## Ba2NdSbO6 (R-3, #148), W at the Sb position (W_Sb)
HSE06 results
remark: 4f levels left out
(+1/0) thermodynamic transition level above the valence band edge: 3.89 eV
(+1/0) thermodynamic transition level below the conduction band edge: 1.83 eV
(0/-1) thermodynamic transition level above the valence band edge: 4.40 eV
(0/-1) thermodynamic transition level below the conduction band edge: 1.32 eV